When C$_{26}$H$_{6}$F$_{4}$N$_{4}$S$_{4}$ (P-1) is calculated with r2SCAN+rVV10 shifted to the HSE06 gap, the E$_{onset}$ (direct absorption, α = 10/μm) is 1.05 eV and the coefficient of direct absorption for 589 nm light is 24 per μm.
When Cu2GaAlSe2S2 (C2) is calculated with r²SCAN, the Al rms displacement from equilibrium along a, ⟨u_a²⟩^(1/2), at 298 K is 0.092 Å, the r.m.s. amplitude of vibration of aluminum parallel to the b axis at 298 K is 0.090 Å, the rms vibrational amplitude of aluminum in the c direction at 298 K is 0.094 Å, the Se rms displacement from equilibrium along a, ⟨u_a²⟩^(1/2), at 298 K is 0.091 Å, the r.m.s. amplitude of vibration of selenium parallel to the b axis at 298 K is 0.091 Å and the rms vibrational amplitude of selenium in the c direction at 298 K is 0.092 Å.
When Sr$_{2}$Cr$_{2}$OSe$_{2}$F$_{2}$ (I4/mmm) is calculated with r2SCAN + SOC, the m$_{L}$(Cr) with spins along the c direction is -0.014 μB and the orbital moment per Cr atom (M ∥ a) is -0.006 μB.
We ran HSE on a divacancy (V2) (VGe–VGe) in Ge and found that its E$_{bind}$ ($\mathrm{Va_{Ge}}^{0}$ + $\mathrm{Va_{Ge}}^{0}$ ⇌ ($\mathrm{Va_{Ge}}$-$\mathrm{Va_{Ge}}$)$^{0}$, > 0 is attractive) is 1.52 eV and its E$_{bind}$ ($\mathrm{Va_{Ge}}^{1-}$ + $\mathrm{Va_{Ge}}^{0}$ ⇌ ($\mathrm{Va_{Ge}}$-$\mathrm{Va_{Ge}}$)$^{1-}$, > 0 is attractive) is 1.58 eV.
When positive charge carriers (holes) in Sr$_{2}$SnS$_{3}$F$_{2}$ (Pnma) is calculated with r2SCAN + SOC, the max. power factor/τ (T = 300 K) is 8.4 ×10¹⁰ W/(m K² s), the max. power factor/τ (T = 600 K) is 19 ×10¹⁰ W/(m K² s) and the max. power factor/τ (T = 900 K) is 24 ×10¹⁰ W/(m K² s).
We ran r2SCAN+rVV10 with HSE06 band edges on P-3m1 HfS2(0001) on Fm-3m PbSe(100) (remark: this method missed its lab check) and found that its conduction band offset ΔE$_{c}$ (positive if lower in PbSe) is -0.02 eV.
We ran r²SCAN on PdIrTe3 (Cmc21) and found that its electric field gradient V$_{zz}$ at Ir is -5.66 ×10²¹ V/m² and its Ir-site field-gradient asymmetry parameter is 0.84.
We ran r²SCAN on Hf$_{5}$Ga$_{3}$ (P6$_{3}$/mcm) and found that its θ$_{CW}$ is 78 K.
When Mn4CrSe8 (R-3m) is calculated with r2SCAN + SOC, the orbital moment per Cr atom (M ∥ a) is -0.004 μB.
When Sc$_{3}$WFe$_{8}$ (R3m) is calculated with r2SCAN + SOC, the m$_{L}$(W) with spins along the c direction is 0.090 μB and the orbital moment per W atom (M ∥ a) is 0.090 μB.
When the 99Ru Mössbauer spectrum of RuVSe$_{4}$ (P1) is calculated with r2SCAN+rVV10, the mean isomer shift δ with respect to metallic ruthenium is -0.41 mm/s.
We ran r²SCAN on the 197Au Mössbauer spectrum of Nb$_{2}$RuAu (P4/mmm) and found that its gold quadrupole splitting Δ is -0.48 mm/s, its electric field gradient V$_{zz}$ at Au is -4.51 ×10²¹ V/m² and its Au-site field-gradient asymmetry parameter is 0.00.
When barium mercury manganese chloride (BaHgMnCl4) (P21/m) is calculated with r2SCAN+U+rVV10, the electric field gradient V$_{zz}$ at Hg is -3.01 ×10²¹ V/m² and the Hg-site field-gradient asymmetry parameter is 0.72.
We ran evGW0 on CaV$_{2}$O$_{6}$ (C2/m) (structure relaxed at the r²SCAN level) and found that its computed smallest valence-to-conduction band separation at the same k-point is 5.52 eV.
We ran r²SCAN on Er2Co7B3 (P6/mmm) and found that its density of states at the Fermi level is 0.38 per eV per atom and its unrenormalised electronic heat capacity coefficient is 10.8 mJ/(mol K²).
When Ni$_{6}$RhGa (C2/m) is calculated with r2SCAN + SOC, the μ$_{orb}$ of Rh (spins ∥ [4 0 −1]) is 0.057 μB and the μ$_{orb}$ of Rh (spins ∥ [0.54 0 1]) is 0.059 μB.